DFT results

r2SCAN+rVV10 predicts that a C atom (bonded to 2 F and C, and to O of the surface) of intact adsorbed hexafluorobutadiene on Ir(111), with a quarter layer of O in fcc hollows (2×2) (coverage 0.98 per nm²) (remark: at best metastable, as a reacted form is lower; a bond of the surface opens) has a shortest bond length C-F of 1.34 Å, a longest bond length C-F of 1.47 Å, a bond length C-C of 1.53 Å, a bond length C-O (to the surface) of 1.29 Å and a height above the adsorbate-free surface's top heavy atom of 1.4 Å.